Calculated properties

We ran HSE06 on rhodium on the hafnium site in monoclinic HfO₂ (charge +1, spin 1, about C1 symmetry, nucleus: O with 1 Rh at 1.84 Å and 2 Hf at 2.31 to 2.33 Å, 1.84 Å from the atom with the most spin) and found that its principal ¹⁷O hyperfine value (smallest in size) is -10.1 MHz, its principal ¹⁷O hyperfine value (middle in size) is 18.5 MHz, its principal ¹⁷O hyperfine value (largest in size) is -62.8 MHz and its core-polarization part of the isotropic ¹⁷O hyperfine coupling is 31.1 MHz.